Calculated properties

## Ti4MoC5 (R-3m)
r2SCAN meta-GGA results
nearest neighbours (Ti–C): 2.15 Å
nearest neighbours (Mo–C): 2.17 Å

## rhombohedral ZrPr₃K₃S₈ (#166)
r²SCAN+rVV10 results
nearest neighbours (Zr–S): 2.61 Å
nearest neighbours (Pr–S): 2.84 Å
nearest neighbours (K–S): 3.17 Å

## tetragonal V₂GdPmO₈ (#119)
r2SCAN meta-GGA results
nearest neighbours (V–O): 1.71 Å
nearest neighbours (Gd–O): 2.36 Å
nearest neighbours (Pm–O): 2.38 Å

## monoclinic Ga₃LaCaOS₆ (#4)
r2SCAN meta-GGA results
nearest neighbours (Ga–O): 1.88 Å
nearest neighbours (Ga–S): 2.20 Å
nearest neighbours (La–O): 2.50 Å
nearest neighbours (Ca–O): 2.70 Å

## rhombohedral AuCa₂P (#160)
r²SCAN+rVV10 results
nearest neighbours (Ca–P): 2.81 Å
nearest neighbours (Ca–Au): 3.15 Å

## cubic CdCu₃K₄F₁₂ (#229)
r2SCAN meta-GGA results
nearest neighbours (Cu–F): 1.93 Å
nearest neighbours (Cd–F): 2.18 Å
nearest neighbours (K–F): 2.90 Å

## tetragonal Ag₅Mg₄La (#123)
r2SCAN meta-GGA results
nearest neighbours (Mg–Ag): 2.84 Å
nearest neighbours (La–Ag): 3.31 Å

## triclinic RhNi₄Co₅ (#1)
r2SCAN meta-GGA results
nearest neighbours (Co–Co): 2.43 Å
nearest neighbours (Co–Ni): 2.46 Å
nearest neighbours (Co–Rh): 2.50 Å

## tetragonal HfCu₄Se₄ (#121)
r2SCAN meta-GGA results
nearest neighbours (Cu–Se): 2.46 Å
nearest neighbours (Hf–Se): 2.52 Å

## tetragonal Mg₂TlCs₂Br₇ (#139)
r²SCAN+rVV10 results
nearest neighbours (Mg–Br): 2.63 Å
nearest neighbours (Cs–Br): 3.60 Å
nearest neighbours (Tl–Br): 3.66 Å

## tetragonal ZnCo₂Nb (#123)
r2SCAN meta-GGA results
nearest neighbours (Co–Zn): 2.55 Å
nearest neighbours (Nb–Co): 2.60 Å

## cubic Zn₂Ta₃N (#213)
r2SCAN meta-GGA results
nearest neighbours (Ta–N): 2.17 Å
nearest neighbours (Zn–Zn): 2.57 Å